Calculated properties

Formula, System, Method, Remark, Energy relative to the bulk rutile (P42/mnm) phase without strain [meV per cation], Energy of the equally strained crystal that it was cut from relative to the bulk rutile (P42/mnm) phase without strain [meV per cation]
free-standing rutile (P42/mnm) TiO₂(001) slab with 10 cation layers, "ε∥ = +2% (biaxial), no surface passivation", LDA on r2SCAN+rVV10 geometries, not checked against measurements; these methods wrongly put other TiO2 phases below rutile, 473.8, 49.3